Simulation summary

amorphous InGaZnO4 (cooled at 270 K/ps), O atom (bonded to 1 In, 2 Ga and 1 Zn; to 1 In, 1 Ga and 1 Zn without the defect; 3.07 Å from the defect) at an O vacancy (charge +2; the missing O was bonded to 1 In, 1 Ga and 2 Zn; nearest metals Zn at 1.6 Å, In at 2.3 Å, Zn at 2.3 Å, Ga at 2.7 Å and In at 3.4 Å)
functional: r²SCAN
remark: such values missed their lab check; a learned potential made the glass
¹⁷O quadrupole coupling constant (C_Q): 3.37 MHz
EFG tensor asymmetry: 0.89